Computed values

formula	symmetry	case	method	result
double perovskite Ba₂LuSbO₆	-	(110) surface, terminated by 2 O over Ba₂LuSbO₂	DFT (r2SCAN)	outer atoms move out from slab middle (O) -0.17 Å
Ba1 C2 N4 Zn1	Pbca	(010) surface, terminated by N over Ba	DFT (r2SCAN)	outer atoms move out from slab middle (N) 0.00 Å
Cu1 O1 Zr6	P1̄	(010) surface, terminated by a half-occupied layer of O over Zr	DFT (r2SCAN)	outer atoms move out from slab middle (O) -0.28 Å
Ge2 N2 O1	Cmc2₁	(110) surface, terminated by GeN over O	DFT (r2SCAN)	outer atoms move out from slab middle (Ge) -0.41 Å; outer atoms move out from slab middle (N) -0.01 Å
Co1 Ge1 Y1	Pnma	(100) surface, terminated by Ge over Co	DFT (r2SCAN)	outer atoms move out from slab middle (Ge) -0.01 Å
Cu1 F12 Sb2	P1̄	(100) surface, terminated by F over F	r2SCAN+rVV10	outer atoms move out from slab middle (F) 0.05 Å
Ca3 O7 Ru2	P2/c	(100) surface, terminated by O over Ca	DFT (r2SCAN)	outer atoms move out from slab middle (O) -0.04 Å
Sn₂H₃CPO₃Cl₂	P1̄	(010) surface, terminated by H over H, HC and SnPOCl	r2SCAN+rVV10	outer atoms move out from slab middle (H) 0.08 Å
La4V5Si4O22	C2/m	(010) surface, ending in half a plane of V2O12 over La4V3Si4O10	DFT (r2SCAN)	outer atoms move out from slab middle (V) 0.21 Å
Ca5 Ga2 Sb6	Pbam	(110) surface, terminated by Ga over Sb	r2SCAN+rVV10	outer atoms move out from slab middle (Ga) -0.52 Å
ZrTi2Ga4	I4/mmm	(101) surface, ending in 2 Ga over Ti	DFT (r2SCAN)	outer atoms move out from slab middle (Ga) -0.09 Å
O4 S1 Sn1	P1̄	(010) surface, terminated by O over O and Sn	r2SCAN+rVV10	outer atoms move out from slab middle (O) -0.07 Å